Compound; Symmetry; System; Functional; Remark; Cell volume per atom [Å³ per atom]
Ru2NiPt; C2/m, #12; -; PET-OMat-S (machine-learned potential); -; 13.6
VNb3C2N2; R3m, #160; -; PET-OMAD-S (machine-learned potential); -; 10.3
AuLi2; R3m, #160; -; DFT (PBE); -; 17.3
CsCl-type CuY; -; -; DFT (PBEsol); -; 20.0
Ge3SiC2; P3m1; -; rev-vdW-DF2; -; 15.5
Al2AsSb; R3m, #160; ε_[11-20] = -2%, uniaxial; PET-MAD-S 1.6 (machine-learned potential); -; 25.9
SnIn4Ag5; Cm, #8; -; PET-OMat-S (machine-learned potential); doubtful: it relaxed to a cell whose proportions differ from the given one's by over 8%; 22.4
TaNb7C4N4; C2; +0.8% biaxial strain in the (001) plane; MACE-MPA-0 (machine-learned potential); -; 11.4